| crystal | space group | case | method | remark | result |
|---|---|---|---|---|---|
| surface reaction cyclo[CH(SiCl)CHCHCHCH]* → cyclo[CH(Si)CHCHCHCH]* + Cl* over the Si-terminated (111) plane of NiSi2 | - | - | optB88-vdW//rev-vdW-DF2 | the same calculation in rev-vdW-DF2 missed its lab check | E_a from the adsorbed reactant 0.54 eV |
| initially bare Cu(111), after adsorbing 6.1 N per nm² | - | reaction 1/2 N2(g) → N(surface), 0.66 nm² cell | r2SCAN+rVV10 | this method missed its lab check; a rebuilt layer, which a real surface needn't reach | mean energy of reaction for building up this coverage from zero 1.02 eV; average reaction energy from 4.6 per nm² to this coverage 1.31 eV |
| moly disilicide (MoSi2) | #139 | randomly distributed O interstitials, 5.8 per 100 lattice sites | r2SCAN on PBEsol geometries | - | estimated relative weight of Mo states in the Fermi-level PDOS 80 %; estimated relative weight of Si states in the Fermi-level PDOS 18 %; estimated relative weight of O states in the Fermi-level PDOS 2 % |
| transition state for the gas-phase protolysis reaction NbF5 + N2H4 → Nb(NH2NH)F4 + HF | - | singlet path | ωB97X-D3(BJ) | - | Nb-F distance (breaking bond) 2.46 Å; Mayer bond order (MBO) of the Nb–F bond being broken 0.28; H-N distance (breaking bond) 1.47 Å; Mayer bond order (MBO) of the H–N bond being broken 0.22; interatomic distance R(Nb-N) of the incipient bond 2.12 Å; Mayer bond order of the forming Nb-N bond 1.18 |
| amorphous In-Zn oxide (In:Zn = 1:5) | - | O atom (bonded to 4 Zn; to 5 Zn without the defect; 2.98 Å from the defect) at an O vacancy (charge 0; the missing O was bonded to 4 Zn; nearest metals Zn at 1.4 Å, Zn at 1.7 Å, Zn at 2.1 Å, Zn at 2.5 Å and Zn at 3.6 Å) | r²SCAN | such values missed their lab check; a learned potential made the glass | electric quadrupole coupling constant C_Q of the O-17 nucleus -2.99 MHz; asymmetry parameter η of the electric field gradient tensor 0.72 |
| amorphous mixed oxide of indium, gallium and zinc in the atomic proportions 1:2:1 | - | In atom (bonded to 6 O at 2.08 to 2.37 Å), defect-free, quenched sample 1 | r2SCAN with semicore states | such values missed their lab check, which had only other elements; a learned potential made the glass | ¹¹⁵In C_Q 254 MHz |
| Al3Sc | Pm-3m | S migration by the interstitial mechanism | r2SCAN + harmonic transition-state theory | not checked against measurements; most of the impurity would be trapped at vacancies, so a measured diffusivity would be lower | base-10 logarithm of the diffusivity D (m²/s) at 100 °C -19.0; base-10 logarithm of the diffusivity D (m²/s) at 400 °C -13.7; base-10 logarithm of the diffusivity D (m²/s) at 800 °C -11.3; effective activation energy of diffusivity, −k_B d(ln D)/d(1/T), at 400 °C 0.88 eV; log₁₀ of the diffusivity prefactor in m²/s at 400 °C -7.1 |
| amorphous Al2O3 on amorphous InGaZn4O7 | - | Zn atom (bonded to 4 O at 1.92 to 2.15 Å; 6.9 Å into the amorphous InGaZn4O7 from the interface) in a stack | HSE | one small model of the interface | q_Zn (IAO, ground state) 1.47 e |
| gaseous MeNO2 | - | name: nitromethane | ωB97X-D3(BJ) | - | energy of zero-point vibrations 1.377 eV; harmonic frequency of the softest vibrational mode 48 cm-1; maximum harmonic vibrational wavenumber 3235 cm-1 |
| monoclinic hafnium dioxide | #14 | missing hafnium atom (VHf), charge -3, spin 1/2, about C1 symmetry, nucleus: O with 2 Hf at 1.91 to 1.95 Å, 2.85 Å from the atom with the most spin | PBEsol on HSE06 geometries | this charge is never the stable one | isotropic ¹⁷O HFCC -3.88 MHz; ¹⁷O anisotropic hfi parameter (A∥ − a)/2 -4.51 MHz; ¹⁷O quadrupole coupling constant 1.27 MHz; spin-up minus spin-down electron count in the atom's Voronoi cell 0.027 electrons |
| clean W(110) | - | reaction Ru(EtCp)2 → C14H17Ru* + H* (by C-H scission; Ru(EtCp)2 = bis(ethylcyclopentadienyl)ruthenium), 1.13 nm² cell | optB88-vdW//r2SCAN+rVV10 | not checked against measurements | ΔE_r for forming the adsorbed products from the non-interacting reactants -4.04 eV |
| hydrogenated amorphous silicon carbonitride (SiCN:H) with 39% H (modelled as Si36N22C28H54) | - | one H2O molecule, at one cell's bottleneck, centred 1.24 Å from the nearest atom of the undisturbed glass, closest contact H to N 1.76 Å | r2SCAN on r2SCAN+rVV10 geometries | not checked against measurements; the glass is a bond-switching model; for the intact gas, which may also react with the glass | bottleneck energy of the easiest permeation path through the glass, relative to the permeant in vacuum 0.97 eV; bottleneck energy of the easiest diffusion path through the glass, relative to the most stable site 1.53 eV |